Calculations on TlSbO2 (space group C2/m) with r²SCAN+rVV10 yield a net moment of 0.0 μB/atom.

Calculations on intermetallic Er2NiBi2 (space group R3m, #160) with PBEsol (remark: 4f moments left out) yield a net moment of 0.0 μB/atom.

Calculations on erbium tantalum sulfide (ErTa3S6) (space group P6322, #182) with r²SCAN (remark: 4f moments left out) yield a net moment of 0.0 μB/atom.

With r²SCAN+rVV10, we obtain for BrCsI2 (space group Pnma, #62) a net moment of 0.0 μB/atom.

With r²SCAN, we obtain for calcium magnesium germanide (Ca3Mg4Ge4) (space group Immm, #71) a net moment of 0.0 μB/atom.

With r²SCAN, we obtain for titanium tantalum boride (TiTa3B4) (space group Amm2, #38) a net moment of 0.0 μB/atom.

With r²SCAN, we obtain for MgO4Te (space group I41md, #109) a net moment of 0.0 μB/atom.

With r²SCAN, we obtain for CsLi3O2 (space group P-3m1) a net moment of 0.0 μB/atom.